r²SCAN+rVV10 with HSE06 band edges predicts that the SnO2(100)/Sb(0001) interface has an n-type Schottky barrier height of -0.49 eV. r²SCAN+rVV10 with HSE06 band edges gives P6/mmm ZrB2(11-20) on P-1 HfZrO4(001) [baddeleyite (001)] (remark: this method failed a lab check: a barrier's change between two metals on one substrate) an n-type Schottky barrier height of 1.56 eV and a p-type Schottky barrier height of 3.81 eV. r²SCAN+rVV10 with HSE06 band edges gives Cmcm CrB(010) on P-4m2 CdZnTe2(100) [zincblende (110)] (remark: this method failed a lab check: a barrier's change between two metals on one substrate) an n-type Schottky barrier height of 0.49 eV and a p-type Schottky barrier height of 1.04 eV. r²SCAN+rVV10 with HSE06 band edges gives orthorhombic IrSi(101) deposited on cubic RbCl(100) (remark: this method failed a lab check: a barrier's change between two metals on one substrate) an n-type Schottky barrier height of 3.69 eV and a p-type Schottky barrier height of 2.61 eV.